At the r2SCAN+rVV10 level, CaMg2Sb2 (space group P-3m1) shows an enthalpy of formation of -0.9 eV atom⁻¹.
At the vdW-DF3-opt2 level, TlNbTe2 (space group R3m) shows an enthalpy of formation of -0.4 eV atom⁻¹.
According to PBE, SrSiP2 (space group I-42d) has an enthalpy of formation of -0.7 eV atom⁻¹.
According to r2SCAN+rVV10, ZnAl3ZrN5 (space group R3m) has an enthalpy of formation of -1.4 eV atom⁻¹.